Simulation summary

With PBEsol, we obtain for an uncharged 180° domain wall in an SnS-type monolayer of SnS (at +4% strain along the armchair axis with the other axis held, started between two rows, two walls per 10 cells) (remark: not checked against measurements; the wall may be at a saddle, and functionals differ widely) a domain wall formation energy (< 0 when stripe domains are lower in energy) of 23.75 meV/Å, a wall width (from the steepest gradient between rows) of 8.3 Å and a polar displacement ratio u_max/u_0 (peak between walls over uniform layer) of 0.96.

With HSE06, we obtain for a substitutional N impurity (N_C) in cubic diamond (carbon) (charge 0, spin 1/2, about C3v symmetry, nucleus: N with 3 C at 1.47 Å, part of the defect, 2.04 Å from the atom with the most spin) a PAW-sphere p spin population of the atom of 0.129 electrons.

Calculations on the gas-phase reaction SiMe3(NHSiMe3) + H2O → SiMe3(OH) + SiMe3(NH2) with transition-state theory on PBE0-D3(BJ) (remark: not checked against measurements; the barrier from the reactants' complex may be much higher) yield a log10(k_obs/s⁻¹) under pseudo-first-order conditions, 100 Pa co-reactant, 200 °C of -10.2, a log10(k_obs/s⁻¹) under pseudo-first-order conditions, 100 Pa co-reactant, 300 °C of -8.1 and a log10(k_obs/s⁻¹) under pseudo-first-order conditions, 100 Pa co-reactant, 400 °C of -6.7.

Calculations on the ligand transfer O* + Htfac → O-H* + tfac* (tfac = trifluoroacetylacetonate), which hands tfac to a top Si atom (originally bonded to 4 O) on amorphous SiO2 with 1.4 free OH per nm² (1.45 nm² cell) with RPBE//r2SCAN+rVV10 (remark: not checked against measurements; one patch of a glass that a learned potential made; other bonds change too; the site is in a strained three-membered ring; the surface is metastable, as it has a lower form) yield a reverse activation energy of 1.21 eV.

Calculations on the reaction CH3N* → CH3* + N* on Mo(111) with harmonic transition-state theory on RPBE//rev-vdW-DF2 yield a 200 °C forward rate constant, log10(k/s⁻¹) of 2.9, a 300 °C forward rate constant, log10(k/s⁻¹) of 4.6, a 400 °C forward rate constant, log10(k/s⁻¹) of 5.9 and a log10 of the reverse reaction rate per site in s⁻¹ at unit coverages and 300 °C of -1.8.

With PBE0-D3(BJ)//ωB97X-D3(BJ), we obtain for gas-phase abstraction from MoF₆ by atomic hydrogen to form MoF₅ and HF (remark: the same calculation in ωB97M-V missed its lab check on activation energies) a 298 K activation enthalpy for the doublet channel measured from the separated-reactant asymptote of 21.0 kJ/mol.

Calculations on an unsupported 4-cation-layer slab model of the rutile (P42/mnm) SnO₂ (110) surface (cell: 2×1, cell area: 43 Å², HCl uptake: 2 per face per cell) with r2SCAN+rVV10 (remark: not checked against measurements; sensitive to the arrangement of H; the k-mesh can miss a band edge) yield a mean electron affinity χ of the two faces, referenced to the bulk conduction band minimum of 6.40 eV.

Calculations on tricarbonyl(trimethylenemethane)ruthenium adsorbed on a full inhibitor layer of trimethoxy(propyl)silane (bound by Si(nPr)(OMe)3 → SiC6H15O3* + ½ H2; 1.9 per nm²) on clean Ru(0001) surface (supercell area of 1.57 nm²) with transition-state theory on optB88-vdW//r2SCAN+rVV10 (remark: not checked against measurements; with estimated vibrations) yield a log10 k_des (k_des in s⁻¹) for desorption of the intact molecule at 150 °C of 11.1 and a log10 k_des (k_des in s⁻¹) for desorption of the intact molecule at 250 °C of 12.4.

Calculations on an O atom (bonded to 2 Ga and 2 Zn; to 2 Ga and 1 Zn without the defect; 3.94 Å from the defect) at interstitial H (charge -1; as H on metal; nearest metals Zn at 1.6 Å, Zn at 1.9 Å, Zn at 2.6 Å, Zn at 2.8 Å and Zn at 2.9 Å) in amorphous 1:1:4 indium-gallium-zinc oxide with r²SCAN (remark: not checked against measurements; a learned potential made the glass; usually not the lowest form at this charge; includes a lasting rearrangement of the glass; without the cell's charged background, about 0.2 eV higher per unit of positive charge; with the core hole its sign may differ) yield an O 1s XPS binding energy shift (initial-state approximation) referenced to the mean of all O sites in the defect-free film of 0.04 eV and an initial-state O 1s core-level binding energy shift relative to the same atom in the defect-free structure of -0.02 eV.

With ωB97X-D3(BJ), we obtain for the gas-phase reaction MoOCl4 + Si(CH3)(OSiH3)3 → MoO(CH3)Cl3 + SiCl(OSiH3)3 (second reactant: a molecular model of a methyl; surface modeled: a low-k organosilicate) a r_Mo–C (new bond in product 1) of 2.16 Å, a Mayer bond order of the first product's new molybdenum–carbon bond of 1.03, a q_Hirshfeld(Mo) in product 1 of 0.81 e, a r_Si–Cl (new bond in product 2) of 2.06 Å, a MBO of the newly formed Si–Cl bond in product 2 of 1.12 and a Hirshfeld (stockholder) charge on the reaction-centre Si of the second product of 0.57 e.

Calculations on adsorbed PO on Pt(111) with rev-vdW-DF2 (remark: this method missed its lab check) yield a ΔE_form with H₂O, PH₃ and H₂ gases as the energy reference of -2.30 eV.

Calculations on *CH₂N → *HCN + *H on the Co/Si-terminated CoSi(100) facet with rev-vdW-DF2 (remark: not checked against measurements) yield an energy of reaction with all species adsorbed separately of 0.52 eV.

Calculations on one Zn atom on ideal, vacancy-free freestanding monolayer graphene with rev-vdW-DF2 on r2SCAN+rVV10 geometries (remark: not checked against measurements) yield an out-of-plane migration barrier through the layer from the landing site of 10.36 eV.

With RPBE//rev-vdW-DF2, we obtain for Al(C₂H₅)₂I(a) → Al(C₂H₅)I(a) + C₂H₅(a), Al₃Sc(111), Al/Sc termination (remark: an adsorbate has partly split) an activation barrier relative to the adsorbed reactant of 0.73 eV.

With detailed balance with unit sticking on r2SCAN+rVV10//rev-vdW-DF2, we obtain for CH₃C(CH₂)CH₃ adsorbed on the Al-terminated RuAl(100) surface (remark: the same calculation in rev-vdW-DF2 missed its lab check on binding energies) a log10 of the desorption rate constant in s⁻¹ at 200 °C of 10.5, a log10 of the desorption rate constant in s⁻¹ at 300 °C of 11.6 and a log10 of the desorption rate constant in s⁻¹ at 400 °C of 12.4.

With transition-state theory on r2SCAN-D4//PBE0-D3(BJ), we obtain for the gas-phase reaction SnH3(NEtMe) → SnH2 + HNEtMe (remark: not checked against measurements) a log10 of the HPL rate constant k∞ in s⁻¹ at 200 °C of -4.7, a log10 of the HPL rate constant k∞ in s⁻¹ at 300 °C of -1.6 and a log10 of the HPL rate constant k∞ in s⁻¹ at 400 °C of 0.6.

With r²SCAN, we obtain for MoSi2 (space group I4/mmm) (C11b structure, in shear on (001) along [110], other stresses relaxed) (remark: this method missed its lab check) an ideal shear strength τ_max (first peak of true stress vs. strain) of 36.5 GPa and an ideal-strength-to-shear-modulus ratio of 0.171.

With ωB97M-V//PBE0-D3(BJ), we obtain for the gas-phase reaction LiEt → LiH + C2H4 (remark: not checked against measurements) a ΔH_rxn at 298 K of 80.5 kJ/mol, a ΔG_r at 298 K and 1 bar of 46 kJ/mol, a ΔG_r at 500 K and 1 bar of 22 kJ/mol and a ΔG_r at 700 K and 1 bar of -2 kJ/mol.

Calculations on Ta–O bond cleavage in TaO(OH)₂-OTaO(OH)₂ (Ta₂O₅ cluster model) by acetic acid in aqueous solution (3 extra explicit H2O, [etchant] = 1 M, incoming ligand coordinates to the metal first) with ωB97M-V/SMD//B3LYP-D4 (remark: this method missed its lab check; the metal has fewer neighbors than in many solids, so may react far more easily than its film; the metal may hold too few waters; ωB97M-V's barriers on metals are below measured ones; forms with a further bridge, which can be much lower, were left out) yield a ΔG‡(25 °C, largest rise from reactants or any earlier minimum) of 76.7 kJ/mol and a common logarithm of the transition-state theory (TST) rate per bond per second in 1 molar etchant at 25 °C of -0.6.

With HSE06, we obtain for Zr-site As (As_Zr) in ordered Hf₀.₅Zr₀.₅O₂ (space group Cmmm) (remark: this method missed its lab check) a maximum stable charge state of 1 e and a lowest charge state that is stable of -1 e.

Calculations on O-site Se (Se_O) in alpha-aluminum(III) oxide (space group R-3c) (spin-polarized, total moment 1 μB at charge state +1 and 0 μB at charge state 0) with r²SCAN (remark: one charge is never the lowest (negative U); such barriers missed their lab check, and real ones can be far lower) yield a classical hole capture barrier at charge 0 from the configuration coordinate diagram of 0.10 eV and a non-radiative hole-capture barrier by Marcus theory, starting from charge state 0 of 0.07 eV.

With rev-vdW-DF2, we obtain for N_W in free-standing monolayer WSi₂N₄ (remark: such values missed their lab check) a (-2/-1) CTL above the VBM of 2.24 eV, a (-2/-1) CTL below the CBM of -0.16 eV and a defect level ε(-1/-2) with respect to the vacuum level of -3.10 eV.

Calculations on As-site Si (Si_As) in α-diarsenic tritelluride (space group C2/m) (4i lattice site, nearest-neighbour shell of 6 Te atoms, mean separation 2.87 Å) with HSE06 yield a r_min(Si–Te), charge state q = +1 of 2.63 Å, a distance of the Si atom from the lattice site, charge +1 of 0.08 Å, a r_min(Si–Te), charge state q = 0 of 2.66 Å, a distance of the Si atom from the lattice site, charge 0 of 0.06 Å, a r_min(Si–Te), charge state q = -1 of 2.72 Å and a distance of the Si atom from the lattice site, charge -1 of 0.12 Å.

With LC-ωPBE-D3(BJ)/SMD//B3LYP-D4 with no outer waters and a literature proton hydration energy, we obtain for the deprotonation of aqueous [Fe(NH₃)₂(H₂O)₄]³⁺ to give [Fe(NH₃)₂(OH)(H₂O)₃]²⁺ and H⁺ (remark: the same calculation in ωB97M-V/SMD missed its lab check; the method's mean absolute error on like measurements is 4.1 log units) a dissociation constant (pKa, 25 °C) of -4.4.